Computed values

According to PBE, the point defect K_i (q = 0) in trigonal PdK2C2 (P-3m1) (relative to the pure elements, supercell of 30 atoms) has an energy of formation of 0.92 eV.
At the PBE+rVV10L level, a neutral Ta vacancy in TiTaNbC3 (P3m1) (24-atom cell, from the pure elements) (remark: doubtful: it includes the strain energy of another functional's geometry) shows an energy of formation of 5.60 eV.
According to PET-OMAD-S (machine-learned potential), the point defect V_Al (q = 0) (site 2 of 4) in monoclinic Al9NbTa2 (C2/m) (relative to the pure elements, supercell of 24 atoms) has an energy of formation of 2.19 eV.
According to PET-OMat-S (machine-learned potential), the point defect V_C (q = 0) (site 1 of 2) in monoclinic TiZrHf6C2N6 (Pm) (relative to the pure elements, supercell of 32 atoms) has an energy of formation of 2.05 eV.
According to r2SCAN, the point defect V_Al (q = 0) (next to 2 Cu and 5 Pt) in rhombohedral Al4CuPt3 (R3) (relative to the pure elements, supercell of 32 atoms) has an energy of formation of 1.60 eV.
At the PET-OMat-S (machine-learned potential) level, a neutral Si vacancy (next to 4 C) in Si4C3Ge (P-4m2) (32-atom cell, from the pure elements) shows an energy of formation of 3.67 eV.
At the PBEsol level, the point defect V_N (q = 0) (site 3 of 4) in triclinic Nb5TaC2N4 (P1) (relative to the pure elements, supercell of 24 atoms) shows an energy of formation of 2.73 eV.
At the r2SCAN level, the point defect V_B (q = 0) (next to 3 As and 1 Sb) in rhombohedral B2AsSb (R3m) (relative to the pure elements, supercell of 28 atoms) (remark: doubtful: it includes the strain energy of another functional's geometry) shows an energy of formation of 1.74 eV.
At the LDA level, the point defect V_S (q = 0) (next to 3 Mg and 3 Pb) in triclinic Pb2Mg2SSe3 (P1) (relative to the pure elements, supercell of 32 atoms) (remark: doubtful: it includes the strain energy of another functional's geometry) shows an energy of formation of 2.92 eV.
At the PBE level, the point defect Al_In (q = 0) (site 2 of 2) in triclinic Al2InSb3 (P1) (relative to the pure elements, supercell of 24 atoms) shows an energy of formation of -0.10 eV.
According to SevenNet-0 (machine-learned potential), the point defect V_S (q = 0) (next to 6 Pb) in trigonal SnPb2S3 (P-3m1) (relative to the pure elements, supercell of 24 atoms) has an energy of formation of 1.57 eV.
At the MACE-MPA-0 (machine-learned potential) level, the point defect V_N (q = 0) (site 3 of 3) in trigonal Sc5YN6 (P-3m1) (relative to the pure elements, supercell of 36 atoms) shows an energy of formation of 3.06 eV.
At the PBE level, the point defect V_Li (q = 0) in monoclinic CoLiF4 (P2_1/c) (relative to the pure elements, supercell of 36 atoms) (remark: not the ground state; doubtful) shows an energy of formation of 5.02 eV.
At the PBE level, the point defect As_In (q = 0) (site 1 of 6) in monoclinic In3PAsSb (Pm) (relative to the pure elements, supercell of 24 atoms) shows an energy of formation of 1.15 eV.
At the PBEsol level, the point defect V_S (q = 0) (next to 1 Cd and 3 Hg) in trigonal CdZn2Hg3S3Se3 (P31m) (relative to the pure elements, supercell of 36 atoms) shows an energy of formation of 1.67 eV.
At the r2SCAN+rVV10 level, the point defect V_Al (q = 0) in rhombohedral AlGaSc2O6 (R3) (relative to the pure elements, supercell of 40 atoms) shows an energy of formation of 12.93 eV.
According to PBEsol, the point defect V_Zn (q = 0) in cubic Cr2ZnO4 (Fd-3m) (relative to the pure elements, supercell of 28 atoms) (remark: not the ground state) has an energy of formation of 2.11 eV.
At the revPBE+D3(BJ) level, the point defect V_O (q = 0) (next to 1 Mg and 2 Si) in rhombohedral ZnMgSi2O6 (R3) (relative to the pure elements, supercell of 40 atoms) (remark: doubtful: it includes the strain energy of another functional's geometry) shows an energy of formation of 6.32 eV.
According to PBE+D3(BJ), the point defect V_Sn (q = 0) in monoclinic Sn2GeSiO8 (P2/m) (relative to the pure elements, supercell of 48 atoms) (remark: doubtful: it includes the strain energy of another functional's geometry) has an energy of formation of 10.63 eV.
At the PBE+D3(BJ) level, the point defect Al_Ga (q = 0) (site 1 of 2) in trigonal AlGaN2 (P3m1) (relative to the pure elements, supercell of 32 atoms) (remark: doubtful: it includes the strain energy of another functional's geometry) shows an energy of formation of -1.89 eV.
According to SevenNet-l3i5+D3(BJ) (machine-learned potential), the point defect As_Ga (q = 0) (next to 1 As and 3 P) in triclinic Ga2In4P3As3 (P1) (relative to the pure elements, supercell of 24 atoms) has an energy of formation of 1.59 eV.
According to PBEsol, the point defect Li_i (q = 0) in tetragonal ZnGeP2 (P-4m2) (relative to the pure elements, supercell of 32 atoms) has an energy of formation of -0.12 eV.
At the PBE level, the point defect H_i (q = 0) in monoclinic Zn4MgO5 (Cm) (relative to the pure elements, supercell of 30 atoms) (remark: doubtful: it includes the strain energy of another functional's geometry) shows an energy of formation of 1.57 eV.
According to PET-OMAD-S (machine-learned potential), a neutral Si vacancy (site 1 of 4) in HfTi3Si4 (Pm) (32-atom cell, from the pure elements) has an energy of formation of 2.46 eV.